First-principles data

Q: What does PBEsol give for Pb2Hg2S3Te (R3m, No. 160) (remark: doubtful: the gap is so narrow that the bands may be inverted)?
A: The electron effective mass is 0.12 electron masses.

Q: What does r²SCAN+D3(BJ)-ATM give for carbon dioxide (Pbcn, No. 60) (pressurized to 1.5 GPa)?
A: The electron effective mass is 0.72 electron masses.

Q: What does r²SCAN give for LaSc3O6 (Imm2, No. 44)?
A: The electron effective mass is 2.10 electron masses.

Task: estimate the LDA result for PtSeO4 (Cmcm, No. 63) (pressurized to 2.5 GPa).
Answer: electron effective mass 0.55 electron masses

Task: estimate the PBEsol result for In3Al2P3Sb2 (Imm2).
Answer: electron effective mass 0.07 electron masses

Q: What does LDA give for C34H22S4 (C2/m) (at 1.5 GPa)?
A: The electron effective mass is 1.58 electron masses.

Q: What does TASK give for NaScSe2 (P3m1, No. 156) (remark: doubtful)?
A: The electron effective mass is 1.09 electron masses.

Q: What does GFN1-xTB (tight binding) give for 21R-silicon carbide?
A: The electron effective mass is 0.59 electron masses.
Experiment gives SiC (alpha, wurtzite, P63mc) an electron mass of 0.6 m_e (300 K).

Q: What does rev-vdW-DF2 give for Bi3S3O2 (I4/mmm, No. 139)?
A: The electron effective mass is 0.22 electron masses.

Q: What does LDA give for AGSe (Ibam, No. 72)?
A: The electron effective mass is 0.16 electron masses.

Task: estimate the BEEF-vdW result for AlB4As5 (Imm2, No. 44) (remark: doubtful).
Answer: electron effective mass 0.33 electron masses

Task: estimate the r²SCAN+D3(BJ)-ATM result for C3H6N8 (P-1, No. 2) (pressurized to 2 GPa) (remark: doubtful).
Answer: electron effective mass 4.29 electron masses

Q: What does LDA give for SrPbSn2O6 (I-42m, No. 121) (under biaxial strain of +3% in the (100) plane)?
A: The electron effective mass is 0.45 electron masses.

Q: What does PBEsol give for NaMgSb (P4/nmm, No. 129) (uniaxially strained by -1% along [110])?
A: The electron effective mass is 0.39 electron masses.

Q: What does r²SCAN give for B7N4P3 (I-4m2, No. 119) (uniaxial strain ∥ [100]: +3%, transverse dimensions constant)?
A: The electron effective mass is 0.36 electron masses.

Task: estimate the r²SCAN+D4 result for C14H10N4 (P-1, No. 2).
Answer: electron effective mass 1.20 electron masses